Computed values

At the r²SCAN level, the (111) surface of L12-ordered CoPt3 shows a work function of 5.30 eV.

At the r²SCAN level, the (131) surface of Mg2Rh3Al (space group Cmmm) shows a work function of 4.41 eV.